Computed values

formula; space group; system; theory; remark; result
α-Al2O3; R-3c, rhombohedral; Pt_Al center; DD-RSH-CAM; "spin-orbit coupling matters here, and is left out; less sure for a partly filled d or f shell; an unsure finite-size correction; the host's gap may be too wide"; "E(-5/-3) - E_VBM 8.92 eV; E_CBM - E(-5/-3) 1.07 eV"
HfO2; Pca21, orthorhombic; N_O center, O site surrounded by 4 Hf atoms averaging 2.18 Å away, m_tot(q = +7) = 0 μB, m_tot(q = +6) = 1 μB; r²SCAN; "it has rearranged away from the named sites; one charge is never the lowest (negative U); an unsure charge correction; a lower structure may be missing; this method missed its lab check"; "E(+6/+7) - E_VBM 0.40 eV; E_CBM - E(+6/+7) 4.54 eV"